Calculated properties

HSEsol gives W on the Sc site (W_Sc) in AlB2-type scandium diboride (1 in 8) an electronic DOS in a window of about ±0.4 eV centered on the Fermi energy of 0.174 states/eV per atom.
GFN1-xTB (tight binding) gives a neutral Ti vacancy (site 3 of 3) in Ti3S5Te in P3m1 (36-atom cell) an electronic DOS in a window of about ±0.4 eV centered on the Fermi energy of 1.084 states/eV per atom.
LDA predicts that LiBa5Nb4O15 in R-3m, No. 166 has an electronic DOS in a window of about ±0.4 eV centered on the Fermi energy of 0.147 states/eV per atom.
SG4 gives Pb on the Mg site (Pb_Mg) in Ba2MgAl7 in P-4m2, No. 115 (1 in 4) an electronic DOS in a window of about ±0.4 eV centered on the Fermi energy of 0.302 states/eV per atom.
HSE06 gives Cu on the Ni site (Cu_Ni) in LaNi2Al5 in Immm, No. 71 (1 in 8) an electronic DOS in a window of about ±0.4 eV centered on the Fermi energy of 0.270 states/eV per atom.
LAK gives Pb on the Al site (Pb_Al) (next to 6 Al and 6 Co) in Co2Al5 in P63/mmc, No. 194 (1 in 20) an electronic DOS in a window of about ±0.4 eV centered on the Fermi energy of 0.288 states/eV per atom.
OFR2 predicts that Au on the Ni site (Au_Ni) (next to 12 Al) in Ni3Al8 in C2/m, No. 12 (1 in 9) has an electronic DOS in a window of about ±0.4 eV centered on the Fermi energy of 0.473 states/eV per atom.
HISS gives a neutral missing N atom (v_N) in Sr3ZnN in Pm-3m, No. 221 (35-atom cell) an electronic DOS in a window of about ±0.4 eV centered on the Fermi energy of 0.577 states/eV per atom.
optB86b-vdW predicts that Sb on the Cr site (Sb_Cr) in L12-ordered CrPt3 (1 in 8) has an electronic DOS in a window of about ±0.4 eV centered on the Fermi energy of 1.104 states/eV per atom, a spin polarization P close to the Fermi level of 56.58 % and a largest local spin magnetic moment μ_spin of 2.880 μ_B.
r²SCAN gives Cu on the Pd site (Cu_Pd) in merenskyite (palladium ditelluride) (1 in 9) an electronic DOS in a window of about ±0.4 eV centered on the Fermi energy of 0.467 states/eV per atom.
r²SCAN+rVV10 gives Mn3Ru3ZnP4 in P-6m2, No. 187 an electronic DOS in a window of about ±0.4 eV centered on the Fermi energy of 0.456 states/eV per atom, a spin polarization P close to the Fermi level of -13.15 % and a largest local spin magnetic moment μ_spin of 3.165 μ_B.
LDA predicts that a neutral missing Si atom (v_Si) in Ca5Si2Bi in Fmmm, No. 69 (32-atom cell) has an electronic DOS in a window of about ±0.4 eV centered on the Fermi energy of 0.461 states/eV per atom.
r²SCAN+SOC gives Al on the Co site (Al_Co) (site 3 of 4) in FeCo7 in P-6m2, No. 187 (14.3% Al) an electronic DOS in a window of about ±0.4 eV centered on the Fermi energy of 0.753 states/eV per atom, a M_tot per cell of 13.14 μ_B, a largest local spin magnetic moment μ_spin of 2.826 μ_B and a maximum on-site orbital magnetic moment (absolute value) of 0.084 μ_B.
PBEsol gives Ni2CuAg5Al2 in Pm, No. 6 an electronic DOS in a window of about ±0.4 eV centered on the Fermi energy of 0.643 states/eV per atom, a spin polarization P close to the Fermi level of -21.34 %, a largest local spin magnetic moment μ_spin of 0.311 μ_B and an energy relative to the composition-weighted average of NiCu3Al and NiAg3Al in their R3m forms of 22.00 meV atom⁻¹.
HSE06 predicts that a neutral missing Ba atom (v_Ba) in BaCuAs in P63/mmc, No. 194 (24-atom cell) (remark: doubtful) has an electronic DOS in a window of about ±0.4 eV centered on the Fermi energy of 0.266 states/eV per atom.
WC gives Bi on the Si site (Bi_Si) in Mn3Fe2Si3 in P63/mcm, No. 193 (8.33% Bi) an electronic DOS in a window of about ±0.4 eV centered on the Fermi energy of 0.753 states/eV per atom, a spin polarization P close to the Fermi level of -42.78 %, a M_tot per cell of 46.44 μ_B and a largest local spin magnetic moment μ_spin of 3.154 μ_B.